Formula  System  Functional  Remark  Vacuum level at the polarization's positive face minus that at its negative face [eV]
a free-standing (001) film of 2 cation layers cut from polar orthorhombic (Pca21) Hf0.5Zr0.5O2  polar axis c, Hf and Zr in alternate planes, with 2 H2O taken up on each face per 26 Å² cell  HSE06 on r2SCAN+rVV10 geometries  not checked against measurements; it may have no barrier to the lower form; sensitive to the arrangement of H; only metastable  -0.37
a free-standing (011) film of 4 cation layers cut from polar orthorhombic (Pca21) HfO2  polar axis c, bare  PBEsol on r2SCAN+rVV10 geometries  not checked against measurements; it may have no barrier to the lower form; only metastable  -0.62
unsupported 6-cation-layer (001) slab cleaved from ferroelectric o-ZrO2 (Pca21)  P along c, adsorption of 1 NH2⁻ on the P+ surface and 1 H⁺ on the P− surface per 27 Å²  HSE06 on r2SCAN+rVV10 geometries  not checked against measurements; sensitive to the arrangement of H  -1.34
free-standing wurtzite (P6_3mc) AlN(0001) slab with 3 cation layers  2×2 surface unit cell, area 33 Å², 3 F⁻ added to the positively charged face and an equal number of H⁺ to the negatively charged face  r2SCAN on r2SCAN+rVV10 geometries  not checked against measurements; sensitive to the arrangement of H  4.67